Relaxed structures from a DFT study of N on Si's site at the Si core of the basal 90° Shockley partial in SiC (P63mc)

They can include metastable forms and reference structures, such as a clean host or a free molecule. Learned potentials proposed many of the starting structures, and made any amorphous part.

The defect in the dipole's cell (C448NSi447, charge -1), relaxed in r2SCAN:
896
Lattice="19.5304 -20.1947 -1.4829 17.7455 20.1947 1.5496 0 0 12.3107" pbc="T T T"
C 7.012 -2.983 -0.081
Si 5.335 -2.255 -0.095
C 19.125 -17.962 -0.001
Si 20.918 -17.341 -0.012
C 15.707 -15.42 0.019
C 20.998 -15.447 0.005
Si 17.477 -14.797 0.015
Si 22.787 -14.823 0.006
C 17.508 -12.905 0.027
C 22.822 -12.919 0.027
Si 15.742 -12.28 0.03
Si 21.048 -12.283 0.027
Si 26.393 -12.309 0.046
C 10.432 -10.43 0.031
C 15.738 -10.4 0.04
C 21.053 -10.39 0.04
C 26.4 -10.393 0.049
Si 13.963 -9.787 0.04
Si 19.273 -9.759 0.043
Si 24.618 -9.747 0.045
C 8.648 -7.961 0.008
Si 10.419 -7.365 0.04
C 31.79 -5.27 0.029
Si 6.934 -4.858 -0.029
C 33.692 -2.753 0.015
Si 31.906 -2.044 -0.028
C 13.939 -7.906 0.053
C 19.245 -7.864 0.055
C 24.607 -7.835 0.051
C 29.968 -7.809 0.053
Si 15.693 -7.262 0.058
Si 21.017 -7.231 0.054
Si 26.389 -7.179 0.054
C 10.41 -5.514 0.062
C 15.639 -5.377 0.076
C 20.958 -5.341 0.064
C 26.361 -5.269 0.059
Si 12.136 -4.823 0.081
Si 17.387 -4.728 0.074
Si 22.727 -4.694 0.062
Si 28.149 -4.583 0.067
C 12.081 -2.936 0.125
C 17.27 -2.835 0.088
C 22.603 -2.804 0.068
C 28.095 -2.648 0.093
Si 15.477 -2.219 0.107
Si 20.782 -2.187 0.074
Si 26.171 -2.099 0.079
C 15.25 -0.332 0.132
C 20.555 -0.305 0.079
C 25.774 -0.251 0.063
Si 18.76 0.323 0.091
Si 10.319 -2.411 0.154
Si 13.426 0.28 0.186
Si 28.724 0.565 0.228
C 9.897 -0.576 0.452
C 8.31 -0.561 1.105
Si 7.89 -2.395 1.444
C 2.94 -0.316 1.435
Si 4.766 0.294 1.379
C 4.949 2.185 1.442
Si 6.786 2.77 1.444
Si 18.264 -17.326 1.541
C 23.668 -15.469 1.541
Si 20.123 -14.808 1.548
Si 7.767 -7.359 1.54
C 7.779 -5.501 1.524
C 4.438 -2.877 1.456
Si 2.714 -2.212 1.465
C 34.887 -0.275 1.537
Si 36.693 0.342 1.534
Si 31.44 0.411 1.509
C 6.829 4.679 1.498
Si 10.429 10.453 1.544
C 15.796 12.326 1.536
C 21.1 12.282 1.538
Si 17.582 12.942 1.534
Si 22.872 12.882 1.538
Si 12.23 13.009 1.529
C 17.64 14.834 1.518
C 22.908 14.76 1.517
Si 14.074 15.532 1.518
Si 19.433 15.456 1.511
C 19.555 17.353 1.484
Si 17.811 18.005 1.493
C 18.344 -15.435 1.551
Si 14.848 -14.776 1.56
C 14.867 -12.894 1.569
C 20.159 -12.91 1.563
C 25.494 -12.942 1.578
Si 13.098 -12.284 1.568
Si 18.39 -12.281 1.567
Si 23.718 -12.292 1.57
C 13.089 -10.414 1.576
C 18.39 -10.393 1.579
C 23.726 -10.388 1.581
Si 11.314 -9.818 1.572
Si 16.613 -9.767 1.582
Si 21.942 -9.753 1.581
Si 27.292 -9.739 1.591
C 11.3 -7.953 1.579
C 16.585 -7.877 1.595
C 21.922 -7.852 1.591
C 27.294 -7.814 1.592
Si 13.051 -7.305 1.594
Si 18.348 -7.243 1.596
Si 23.7 -7.21 1.592
Si 29.078 -7.158 1.595
C 13.015 -5.429 1.616
C 18.287 -5.356 1.609
C 23.651 -5.316 1.599
C 29.09 -5.23 1.593
Si 9.541 -4.923 1.603
Si 14.748 -4.755 1.62
Si 20.046 -4.714 1.606
Si 25.43 -4.65 1.601
Si 30.921 -4.628 1.577
C 14.647 -2.861 1.645
C 19.923 -2.822 1.614
C 25.319 -2.762 1.613
C 31.003 -2.726 1.559
Si 18.119 -2.201 1.626
Si 23.47 -2.158 1.609
Si 34.656 -2.164 1.554
Si 29.202 -2.046 1.585
C 17.911 -0.315 1.635
C 23.195 -0.284 1.607
C 29.696 -0.207 1.581
Si 21.409 0.334 1.613
Si 26.659 0.528 1.555
C 10.513 2.087 1.646
C 15.936 2.205 1.632
C 21.249 2.228 1.602
C 31.616 2.283 1.57
C 26.438 2.389 1.593
Si 12.306 2.773 1.64
Si 17.701 2.839 1.615
Si 22.997 2.865 1.594
Si 33.385 2.888 1.561
Si 28.179 3.013 1.592
C 12.24 4.678 1.598
C 17.615 4.73 1.593
C 22.927 4.752 1.582
C 28.192 4.862 1.579
Si 8.633 5.293 1.561
Si 14.023 5.339 1.593
Si 19.383 5.365 1.586
Si 24.677 5.406 1.577
Si 29.965 5.423 1.568
C 8.641 7.225 1.554
C 13.993 7.249 1.573
C 19.34 7.26 1.572
C 24.649 7.284 1.572
C 29.965 7.3 1.574
Si 12.207 7.876 1.567
Si 17.56 7.886 1.57
Si 22.875 7.883 1.57
Si 28.187 7.902 1.576
C 12.206 9.792 1.551
C 17.549 9.779 1.556
C 22.859 9.759 1.56
Si 15.775 10.422 1.552
Si 21.091 10.394 1.554
Si 26.4 10.367 1.567
C 9.556 -3.092 1.665
Si 12.865 -2.262 1.672
Si 16.102 0.31 1.66
C 12.575 -0.377 1.754
Si 10.706 0.186 1.888
Si 7.495 0.206 2.753
C 5.624 -0.361 2.888
Si 6.934 -4.858 3.049
C 7.011 -2.983 2.997
Si 5.333 -2.255 2.983
Si 2.078 0.324 2.982
C 7.692 2.106 2.973
C 2.255 2.216 3.004
Si 4.066 2.828 2.99
Si 5.939 5.336 3.038
Si 22.069 15.42 3.048
C 16.887 17.376 3.032
C 19.12 -17.964 3.077
Si 20.915 -17.342 3.065
C 15.708 -15.419 3.097
C 20.996 -15.448 3.083
Si 17.477 -14.797 3.094
Si 22.786 -14.824 3.084
C 17.509 -12.905 3.105
C 22.821 -12.919 3.104
Si 15.743 -12.277 3.109
Si 21.048 -12.284 3.105
Si 26.394 -12.309 3.123
C 10.431 -10.424 3.11
C 15.738 -10.398 3.119
C 21.053 -10.39 3.118
C 26.401 -10.392 3.126
Si 13.962 -9.787 3.119
Si 19.273 -9.759 3.121
Si 24.62 -9.743 3.122
C 8.647 -7.96 3.085
C 13.938 -7.907 3.131
C 19.246 -7.864 3.132
C 24.613 -7.829 3.129
C 29.972 -7.816 3.133
Si 10.419 -7.366 3.118
Si 15.692 -7.262 3.137
Si 21.018 -7.23 3.132
Si 26.398 -7.17 3.131
C 10.41 -5.514 3.14
C 20.959 -5.34 3.142
C 26.38 -5.253 3.134
C 31.809 -5.299 3.119
Si 22.729 -4.691 3.14
Si 28.178 -4.559 3.13
C 22.605 -2.801 3.147
C 33.742 -2.801 3.103
C 28.175 -2.588 3.128
Si 26.213 -2.061 3.133
Si 31.976 -2.132 3.098
C 32.29 -0.253 3.057
C 25.841 -0.226 3.128
Si 24.057 0.354 3.137
Si 34.064 0.358 3.086
C 34.231 2.248 3.098
C 23.872 2.251 3.133
C 29.042 2.401 3.114
Si 9.549 2.696 3.138
Si 20.361 2.849 3.141
Si 25.585 2.946 3.132
Si 30.789 2.94 3.11
C 9.534 4.631 3.117
C 14.937 4.716 3.137
C 20.279 4.737 3.126
C 25.556 4.818 3.122
C 30.834 4.816 3.112
Si 11.325 5.304 3.128
Si 16.712 5.358 3.129
Si 22.039 5.374 3.121
Si 27.311 5.455 3.118
C 11.314 7.229 3.108
C 16.672 7.259 3.112
C 21.999 7.263 3.11
C 27.301 7.318 3.117
Si 9.535 7.875 3.094
Si 14.886 7.884 3.109
Si 20.224 7.882 3.108
Si 25.525 7.899 3.111
C 9.539 9.797 3.083
C 14.881 9.786 3.093
C 20.208 9.768 3.095
C 25.512 9.763 3.106
Si 13.103 10.436 3.086
Si 18.439 10.409 3.092
Si 23.74 10.378 3.097
C 18.455 12.305 3.076
C 23.739 12.253 3.082
C 13.12 12.352 3.071
Si 20.233 12.919 3.073
Si 14.913 12.967 3.07
C 20.287 14.809 3.054
C 14.964 14.865 3.053
Si 16.77 15.479 3.052
C 15.638 -5.378 3.154
Si 12.136 -4.823 3.159
Si 17.386 -4.728 3.151
C 12.081 -2.937 3.202
C 17.269 -2.836 3.165
Si 10.319 -2.411 3.232
Si 15.476 -2.219 3.184
Si 20.785 -2.187 3.152
C 15.249 -0.333 3.21
C 20.567 -0.304 3.156
Si 18.766 0.323 3.168
Si 28.856 0.529 3.156
C 13.245 2.174 3.19
C 18.604 2.217 3.154
Si 15.02 2.822 3.168
Si 13.425 0.28 3.264
C 9.897 -0.576 3.529
C 8.31 -0.561 4.182
C 4.435 -2.876 4.534
Si 7.89 -2.395 4.522
Si 2.711 -2.212 4.544
C 2.934 -0.316 4.511
Si 4.763 0.293 4.456
C 4.948 2.185 4.519
Si 6.786 2.77 4.522
Si 18.263 -17.327 4.62
C 23.668 -15.469 4.618
C 18.344 -15.436 4.63
Si 14.847 -14.778 4.637
Si 20.122 -14.808 4.626
C 14.867 -12.895 4.646
C 20.159 -12.91 4.641
Si 18.389 -12.281 4.645
Si 23.718 -12.291 4.647
Si 7.767 -7.359 4.618
C 7.779 -5.501 4.602
Si 34.67 -2.174 4.642
C 34.895 -0.281 4.635
C 29.749 -0.198 4.633
Si 36.693 0.339 4.621
Si 31.476 0.387 4.639
C 31.621 2.277 4.645
Si 33.384 2.888 4.64
C 6.828 4.679 4.575
Si 8.633 5.293 4.638
C 8.641 7.225 4.632
C 19.341 7.26 4.649
Si 12.208 7.876 4.644
Si 17.561 7.885 4.648
Si 22.874 7.886 4.648
C 12.208 9.791 4.629
C 17.549 9.778 4.633
C 22.857 9.761 4.638
Si 15.775 10.42 4.629
Si 21.09 10.395 4.632
Si 26.399 10.369 4.645
Si 10.43 10.45 4.623
C 15.794 12.324 4.613
C 21.098 12.283 4.616
Si 17.58 12.941 4.612
Si 22.871 12.883 4.616
Si 12.237 12.994 4.613
C 17.639 14.834 4.595
C 22.907 14.761 4.595
Si 14.096 15.502 4.6
Si 19.431 15.456 4.588
C 19.552 17.353 4.561
Si 17.806 18.002 4.57
C 18.011 19.898 4.556
C 25.494 -12.942 4.655
Si 13.097 -12.284 4.65
C 13.089 -10.415 4.657
C 18.39 -10.393 4.657
C 23.727 -10.387 4.658
Si 11.314 -9.818 4.652
Si 16.613 -9.767 4.661
Si 21.943 -9.752 4.658
Si 27.293 -9.739 4.668
C 11.3 -7.954 4.658
C 16.584 -7.877 4.673
C 21.925 -7.85 4.668
C 27.296 -7.813 4.668
Si 13.051 -7.305 4.672
Si 18.347 -7.243 4.674
Si 23.704 -7.205 4.668
Si 29.078 -7.157 4.67
C 13.015 -5.429 4.694
C 18.287 -5.356 4.686
C 23.659 -5.309 4.674
C 29.093 -5.226 4.666
Si 9.541 -4.923 4.68
Si 14.748 -4.755 4.698
Si 20.045 -4.714 4.682
Si 25.441 -4.636 4.672
Si 30.927 -4.642 4.662
C 9.556 -3.092 4.743
C 14.646 -2.861 4.723
C 19.921 -2.822 4.69
C 25.347 -2.743 4.675
C 31.019 -2.75 4.653
Si 12.864 -2.261 4.75
Si 18.118 -2.201 4.702
Si 23.486 -2.153 4.68
Si 29.23 -2.028 4.653
C 17.911 -0.316 4.71
C 23.221 -0.28 4.683
Si 16.102 0.31 4.737
Si 21.424 0.336 4.689
Si 26.732 0.511 4.684
C 10.513 2.087 4.723
C 15.937 2.205 4.709
C 21.25 2.228 4.68
C 26.454 2.375 4.665
Si 12.306 2.774 4.717
Si 17.702 2.839 4.691
Si 22.996 2.865 4.671
Si 28.185 3.011 4.65
C 12.24 4.678 4.676
C 17.616 4.73 4.67
C 22.927 4.754 4.661
C 28.194 4.865 4.653
Si 14.024 5.339 4.671
Si 19.384 5.365 4.663
Si 24.674 5.418 4.657
Si 29.961 5.444 4.652
C 13.994 7.249 4.651
C 24.647 7.292 4.652
C 29.962 7.315 4.657
Si 28.185 7.91 4.656
C 12.575 -0.377 4.831
Si 10.705 0.186 4.966
Si 7.495 0.206 5.83
C 5.624 -0.361 5.964
C 7.692 2.106 6.05
Si 20.918 -17.341 6.142
Si 6.934 -4.858 6.126
C 7.011 -2.983 6.074
Si 5.333 -2.255 6.06
Si 2.078 0.324 6.063
Si 28.859 0.53 6.095
C 2.255 2.216 6.08
Si 4.066 2.828 6.067
Si 5.939 5.336 6.116
C 20.285 14.81 6.132
C 14.972 14.853 6.142
Si 22.068 15.421 6.126
Si 16.774 15.475 6.135
C 16.897 17.371 6.118
C 19.125 -17.962 6.155
C 15.705 -15.421 6.175
C 20.998 -15.447 6.161
Si 17.476 -14.798 6.172
Si 22.787 -14.823 6.161
C 17.507 -12.905 6.183
C 22.822 -12.919 6.181
Si 15.741 -12.281 6.187
Si 21.048 -12.283 6.182
Si 26.394 -12.308 6.201
C 10.432 -10.43 6.189
C 15.738 -10.4 6.198
C 21.054 -10.389 6.194
C 26.401 -10.392 6.203
Si 13.963 -9.787 6.198
Si 19.273 -9.759 6.198
Si 24.62 -9.743 6.199
C 8.648 -7.962 6.163
C 13.939 -7.907 6.21
C 19.246 -7.864 6.21
C 24.613 -7.829 6.206
C 29.972 -7.816 6.21
Si 10.419 -7.365 6.196
Si 15.693 -7.262 6.215
Si 21.018 -7.23 6.209
Si 26.398 -7.17 6.207
C 10.41 -5.514 6.218
C 15.639 -5.378 6.232
C 20.959 -5.34 6.217
C 26.38 -5.253 6.208
C 31.809 -5.298 6.208
Si 12.136 -4.823 6.237
Si 17.386 -4.728 6.229
Si 22.728 -4.692 6.213
Si 28.178 -4.56 6.201
C 17.269 -2.836 6.242
C 22.604 -2.801 6.213
C 33.741 -2.8 6.189
C 28.174 -2.589 6.191
Si 20.784 -2.187 6.224
Si 26.213 -2.062 6.214
Si 31.974 -2.132 6.201
C 20.565 -0.304 6.226
C 32.283 -0.253 6.226
C 25.843 -0.222 6.24
Si 18.765 0.323 6.242
Si 24.055 0.357 6.227
Si 34.06 0.358 6.186
C 18.604 2.217 6.231
C 34.229 2.248 6.179
C 23.871 2.252 6.211
C 29.036 2.397 6.185
Si 9.549 2.696 6.215
Si 15.02 2.822 6.245
Si 20.36 2.849 6.218
Si 25.584 2.948 6.197
Si 30.787 2.938 6.183
C 9.534 4.631 6.194
C 14.937 4.716 6.214
C 20.278 4.737 6.204
C 25.555 4.819 6.195
C 30.832 4.814 6.189
Si 11.325 5.304 6.206
Si 16.712 5.358 6.206
Si 22.038 5.374 6.198
Si 27.311 5.454 6.191
C 11.315 7.23 6.186
C 16.672 7.258 6.189
C 21.999 7.263 6.189
C 27.301 7.317 6.195
Si 9.535 7.874 6.171
Si 14.887 7.883 6.187
Si 20.223 7.882 6.186
Si 25.525 7.898 6.192
C 9.539 9.796 6.161
C 14.882 9.785 6.172
C 20.207 9.768 6.173
C 25.512 9.763 6.185
Si 13.104 10.432 6.167
Si 18.438 10.409 6.17
Si 23.74 10.378 6.175
C 13.123 12.345 6.156
C 18.454 12.306 6.155
C 23.739 12.253 6.159
Si 20.232 12.92 6.151
Si 14.916 12.959 6.154
C 12.081 -2.937 6.28
Si 10.319 -2.411 6.309
Si 15.476 -2.219 6.262
C 15.249 -0.333 6.286
Si 13.426 0.28 6.341
C 13.245 2.174 6.267
C 9.897 -0.576 6.607
C 8.31 -0.561 7.26
Si 4.766 0.294 7.533
C 4.438 -2.877 7.612
Si 7.89 -2.395 7.599
Si 2.714 -2.212 7.622
C 2.94 -0.316 7.588
C 4.949 2.185 7.596
Si 6.786 2.77 7.599
C 19.552 17.353 7.643
C 18.011 19.898 7.641
Si 18.273 -17.321 7.696
C 23.669 -15.468 7.695
C 18.347 -15.432 7.707
Si 14.843 -14.79 7.718
Si 20.125 -14.806 7.703
C 14.862 -12.904 7.724
C 20.16 -12.908 7.719
C 25.495 -12.942 7.733
Si 13.095 -12.287 7.728
Si 18.39 -12.281 7.723
Si 23.718 -12.291 7.724
C 13.089 -10.417 7.735
C 18.391 -10.393 7.735
C 23.726 -10.388 7.734
Si 11.314 -9.819 7.729
Si 16.614 -9.768 7.738
Si 21.942 -9.753 7.736
Si 27.292 -9.739 7.745
C 11.301 -7.954 7.736
C 21.922 -7.852 7.745
C 27.294 -7.814 7.746
Si 7.767 -7.359 7.696
Si 13.051 -7.304 7.75
Si 23.7 -7.21 7.745
Si 29.077 -7.157 7.745
C 7.779 -5.501 7.679
C 23.651 -5.316 7.749
C 29.089 -5.229 7.74
Si 25.429 -4.651 7.743
Si 30.92 -4.627 7.748
C 25.317 -2.762 7.735
C 31 -2.723 7.749
Si 23.467 -2.158 7.75
Si 34.655 -2.164 7.73
Si 29.197 -2.047 7.725
C 34.885 -0.275 7.73
C 29.672 -0.205 7.694
Si 36.692 0.341 7.706
C 31.612 2.282 7.72
C 26.433 2.39 7.738
Si 22.995 2.866 7.749
Si 33.382 2.887 7.72
Si 28.177 3.009 7.716
C 6.829 4.679 7.653
C 17.615 4.73 7.748
C 22.926 4.753 7.74
C 28.191 4.859 7.729
Si 8.633 5.293 7.716
Si 14.024 5.339 7.749
Si 19.383 5.365 7.74
Si 24.677 5.407 7.738
Si 29.964 5.421 7.737
C 8.642 7.225 7.71
C 13.994 7.249 7.729
C 19.34 7.26 7.727
C 24.649 7.284 7.732
C 29.965 7.299 7.741
Si 12.208 7.876 7.723
Si 17.56 7.885 7.726
Si 22.875 7.883 7.727
Si 28.186 7.901 7.737
C 12.208 9.791 7.709
C 17.549 9.778 7.712
C 22.858 9.759 7.715
Si 15.775 10.421 7.71
Si 21.091 10.394 7.71
Si 26.4 10.367 7.724
Si 10.43 10.45 7.7
C 15.794 12.325 7.698
C 21.099 12.282 7.693
Si 17.58 12.941 7.693
Si 22.871 12.882 7.694
Si 12.237 12.994 7.696
C 17.639 14.834 7.679
C 22.907 14.76 7.672
Si 14.096 15.502 7.681
Si 19.431 15.456 7.669
Si 17.806 18.003 7.654
C 16.585 -7.878 7.751
Si 18.348 -7.243 7.751
C 13.015 -5.429 7.771
C 18.287 -5.356 7.764
Si 9.541 -4.923 7.758
Si 14.748 -4.754 7.775
Si 20.046 -4.714 7.759
C 9.556 -3.092 7.82
C 14.647 -2.861 7.801
C 19.923 -2.822 7.765
Si 12.865 -2.261 7.828
Si 18.119 -2.201 7.779
C 17.91 -0.315 7.786
C 23.191 -0.283 7.757
Si 16.102 0.31 7.813
Si 21.406 0.334 7.764
Si 31.427 0.411 7.773
Si 26.626 0.53 7.822
C 10.513 2.087 7.801
C 15.936 2.205 7.787
C 21.248 2.228 7.758
Si 12.306 2.774 7.795
Si 17.701 2.839 7.769
C 12.24 4.678 7.753
C 12.575 -0.377 7.909
Si 10.706 0.186 8.043
Si 7.496 0.207 8.908
C 5.625 -0.36 9.042
Si 5.335 -2.255 9.138
Si 2.087 0.325 9.138
Si 28.711 0.56 9.069
C 7.692 2.106 9.127
Si 4.069 2.829 9.145
C 19.131 -17.958 9.232
Si 20.922 -17.338 9.22
C 21 -15.445 9.238
Si 17.478 -14.798 9.249
Si 22.789 -14.822 9.238
C 8.648 -7.962 9.241
Si 6.934 -4.858 9.204
C 7.012 -2.983 9.152
C 28.093 -2.648 9.23
C 2.258 2.217 9.158
Si 5.939 5.337 9.193
Si 9.535 7.875 9.249
C 9.539 9.798 9.239
Si 13.103 10.436 9.248
Si 18.438 10.409 9.248
C 18.455 12.305 9.233
C 23.74 12.252 9.237
C 13.119 12.353 9.241
Si 20.233 12.919 9.229
Si 14.913 12.967 9.238
C 20.287 14.809 9.21
C 14.964 14.866 9.23
Si 22.069 15.42 9.204
Si 16.77 15.479 9.217
C 16.886 17.376 9.203
C 15.706 -15.424 9.252
C 17.507 -12.906 9.26
C 22.823 -12.918 9.259
Si 15.74 -12.283 9.264
Si 21.049 -12.283 9.26
Si 26.394 -12.309 9.278
C 10.432 -10.431 9.265
C 15.738 -10.402 9.274
C 21.054 -10.39 9.272
C 26.4 -10.393 9.281
Si 13.963 -9.787 9.274
Si 19.273 -9.759 9.275
Si 24.618 -9.746 9.277
C 13.939 -7.907 9.287
C 19.246 -7.864 9.287
C 24.607 -7.835 9.283
C 29.968 -7.809 9.29
Si 10.419 -7.366 9.273
Si 15.693 -7.262 9.292
Si 21.017 -7.231 9.287
Si 26.389 -7.179 9.284
C 10.41 -5.514 9.295
C 15.639 -5.377 9.309
C 20.958 -5.341 9.295
C 26.361 -5.269 9.283
C 31.789 -5.269 9.298
Si 12.136 -4.823 9.314
Si 17.387 -4.728 9.306
Si 22.727 -4.694 9.291
Si 28.148 -4.583 9.265
C 17.27 -2.835 9.32
C 22.603 -2.804 9.294
C 33.691 -2.752 9.277
Si 15.477 -2.219 9.339
Si 20.781 -2.187 9.303
Si 26.168 -2.101 9.268
Si 31.904 -2.044 9.329
C 20.555 -0.304 9.305
C 25.759 -0.253 9.302
Si 18.759 0.323 9.32
Si 24.004 0.354 9.301
Si 34.055 0.384 9.282
C 13.245 2.174 9.345
C 18.601 2.217 9.308
C 23.867 2.25 9.293
C 34.245 2.261 9.253
C 29.019 2.374 9.254
Si 9.549 2.696 9.293
Si 15.02 2.822 9.323
Si 20.357 2.849 9.296
Si 25.59 2.927 9.29
Si 30.789 2.873 9.278
C 9.534 4.631 9.272
C 14.937 4.716 9.292
C 20.277 4.737 9.281
C 25.557 4.801 9.285
C 30.833 4.767 9.285
Si 11.325 5.304 9.284
Si 16.712 5.358 9.284
Si 22.036 5.374 9.276
Si 27.311 5.438 9.274
C 11.315 7.229 9.264
C 16.672 7.259 9.267
C 21.998 7.262 9.266
C 27.3 7.305 9.274
Si 14.886 7.884 9.265
Si 20.223 7.882 9.264
Si 25.526 7.895 9.269
C 14.88 9.786 9.251
C 20.208 9.768 9.251
C 25.514 9.76 9.262
Si 23.741 10.376 9.253
C 12.081 -2.936 9.358
Si 10.319 -2.411 9.387
C 15.25 -0.332 9.364
Si 13.426 0.28 9.419
C 32.22 -0.11 9.467
C 9.897 -0.576 9.684
C 8.311 -0.561 10.337
Si 4.767 0.294 10.611
C 4.439 -2.877 10.69
Si 7.89 -2.394 10.677
Si 2.716 -2.211 10.699
C 2.942 -0.316 10.666
C 4.95 2.185 10.674
Si 6.787 2.77 10.677
C 6.829 4.679 10.73
Si 19.433 15.456 10.746
C 19.555 17.353 10.719
Si 17.811 18.005 10.731
C 18.026 19.899 10.715
Si 18.275 -17.32 10.775
C 23.669 -15.468 10.773
C 18.348 -15.431 10.784
Si 14.844 -14.789 10.791
Si 20.125 -14.806 10.781
C 14.863 -12.903 10.801
C 20.16 -12.908 10.796
C 25.495 -12.942 10.811
Si 13.096 -12.287 10.8
Si 18.39 -12.281 10.8
Si 23.718 -12.292 10.803
C 13.09 -10.417 10.809
C 18.391 -10.393 10.812
C 23.726 -10.389 10.813
Si 11.314 -9.819 10.806
Si 16.614 -9.768 10.815
Si 21.942 -9.754 10.814
Si 27.291 -9.74 10.823
C 11.301 -7.954 10.813
C 16.585 -7.878 10.828
C 21.921 -7.853 10.824
C 27.289 -7.816 10.824
Si 7.767 -7.359 10.773
Si 13.052 -7.304 10.827
Si 18.348 -7.243 10.829
Si 23.699 -7.212 10.824
Si 29.069 -7.153 10.826
C 7.779 -5.501 10.757
C 13.015 -5.429 10.849
C 18.287 -5.356 10.842
C 23.649 -5.317 10.83
C 29.06 -5.22 10.822
Si 9.541 -4.923 10.835
Si 20.046 -4.714 10.838
Si 25.429 -4.655 10.828
Si 30.862 -4.58 10.818
C 19.923 -2.822 10.845
C 25.322 -2.763 10.83
C 30.845 -2.615 10.81
Si 23.463 -2.16 10.836
Si 34.664 -2.149 10.797
Si 28.907 -2.01 10.815
C 23.171 -0.287 10.839
C 34.925 -0.267 10.787
C 28.444 -0.18 10.807
Si 21.394 0.333 10.845
Si 36.712 0.346 10.774
Si 26.589 0.378 10.832
N 31.661 0.558 10.799
C 31.666 2.123 10.8
C 21.244 2.227 10.836
C 26.471 2.281 10.82
Si 17.701 2.839 10.847
Si 22.989 2.866 10.828
Si 33.404 2.884 10.796
Si 28.186 2.963 10.81
C 12.24 4.678 10.831
C 17.615 4.73 10.826
C 22.924 4.753 10.817
C 28.188 4.826 10.809
Si 8.633 5.293 10.794
Si 14.023 5.339 10.826
Si 19.382 5.365 10.819
Si 24.673 5.41 10.814
Si 29.956 5.415 10.808
C 8.641 7.226 10.787
C 13.993 7.249 10.806
C 19.34 7.26 10.805
C 24.647 7.286 10.808
C 29.959 7.294 10.813
Si 12.207 7.877 10.801
Si 17.56 7.886 10.803
Si 22.874 7.884 10.804
Si 28.185 7.901 10.812
C 12.206 9.792 10.787
C 17.549 9.779 10.789
C 22.858 9.759 10.793
Si 15.775 10.422 10.787
Si 21.091 10.394 10.787
Si 26.4 10.367 10.801
Si 10.429 10.454 10.779
C 15.796 12.327 10.775
C 21.1 12.282 10.771
Si 17.582 12.942 10.77
Si 22.872 12.882 10.771
Si 12.23 13.01 10.78
C 17.64 14.834 10.755
C 22.908 14.76 10.75
Si 14.074 15.533 10.763
Si 14.748 -4.754 10.853
C 9.557 -3.092 10.898
C 14.647 -2.86 10.878
Si 12.865 -2.261 10.905
Si 18.118 -2.201 10.858
C 17.909 -0.315 10.866
Si 16.101 0.31 10.892
C 10.513 2.087 10.879
C 15.936 2.205 10.865
Si 12.306 2.773 10.872
C 12.575 -0.377 10.986
Si 10.706 0.186 11.121
Si 7.496 0.207 11.986
C 5.625 -0.36 12.121
C 32.231 -0.109 12.126
Si 2.087 0.325 12.217
C 7.692 2.106 12.205
C 2.258 2.217 12.236
Si 4.069 2.829 12.223
Si 34.06 0.384 12.298
C 34.247 2.262 12.333
Si 30.792 2.875 12.328
C 9.534 4.631 12.35
C 25.558 4.799 12.344
C 30.835 4.77 12.328
Si 5.939 5.337 12.271
Si 27.311 5.438 12.346
C 11.314 7.229 12.341
C 16.672 7.259 12.345
C 21.998 7.262 12.344
C 27.3 7.306 12.347
Si 9.534 7.875 12.327
Si 14.886 7.884 12.343
Si 20.223 7.882 12.342
Si 25.526 7.895 12.345
C 9.538 9.798 12.316
C 14.88 9.786 12.327
C 20.208 9.767 12.329
C 25.514 9.76 12.339
Si 13.103 10.436 12.323
Si 18.439 10.409 12.325
Si 23.741 10.376 12.33
C 18.456 12.305 12.31
C 23.74 12.252 12.315
C 13.121 12.352 12.311
Si 20.234 12.919 12.307
Si 14.913 12.972 12.309
C 20.288 14.809 12.287
C 14.963 14.875 12.297
Si 22.07 15.42 12.281
Si 16.771 15.482 12.29
C 16.889 17.377 12.273
Si 24.014 0.353 12.373
C 13.245 2.174 12.423
C 18.602 2.217 12.387
C 23.87 2.249 12.362
C 29.023 2.379 12.361
Si 9.549 2.696 12.371
Si 15.02 2.822 12.401
Si 20.358 2.849 12.375
Si 25.593 2.923 12.354
C 14.937 4.716 12.37
C 20.277 4.737 12.36
Si 11.325 5.304 12.361
Si 16.712 5.358 12.362
Si 22.036 5.374 12.355
C 18.026 19.899 13.792
